We ran HSE06-D3(BJ)//r²SCAN+rVV10 on the etch step (*O)2Si(OH)2 + HF(g) + H2O(g) → (*O)2SiF(OH) + H2O(g) + H2O(g) (HF replacing OH, with H2O as the proton's relay) on α-quartz SiO2(0001) with 9.7 Q2 silanols (OH groups) per nm² (A = 1.44 nm² per surface cell) (remark: not checked against measurements) and found that its total co-adsorption energy of the two molecules in the initial state, negative for binding is -1.01 eV, its energy of reaction between the separated reactants and the separated products is -0.07 eV, its ΔE_rxn (separated reactants → adsorbed products, before desorption) is -1.15 eV and its desorption energy (E_des) of both product molecules is 1.09 eV.
When the etch step (*Si)3SiF + HF(g) + NH3(g) → (*Si)2SiF2 + *SiH + NH3(g) (HF breaking the Si-Si back bond, with NH3 as the proton's relay) on Si(111) with one H on each top Si atom (A = 1.15 nm² per surface cell) is calculated with rev-vdW-DF2//r²SCAN+rVV10 (remark: not checked against measurements), the total co-adsorption energy of the two molecules in the initial state, negative for binding is -0.92 eV, the energy of reaction between the separated reactants and the separated products is -0.51 eV, the ΔE_rxn (separated reactants → adsorbed products, before desorption) is -0.72 eV and the product desorption energy is 0.22 eV.
We ran ωB97M-V//r²SCAN+rVV10 on the etch step (*N)3Si(NH2) + HF(g) + HF(g) → (*N)2SiF(NH2) + *NH + HF(g) (HF breaking the Si-N back bond, with a second HF as the proton's relay) on amorphous Si3N4 with 4.3 NH2 and 4.3 NH per nm² (Si site with initial Si–N bond lengths of 1.73, 1.73, 1.79 and 1.79 Å, cell area 1.16 nm²) (remark: not checked against measurements; one patch of a glass that a learned potential made; one site of one small amorphous model; the surface is metastable, as it has a lower form) and found that its total co-adsorption energy of the two molecules in the initial state, negative for binding is -1.52 eV and its reaction energy ΔE = E(separated products) − E(separated reactants), best site found is -2.08 eV.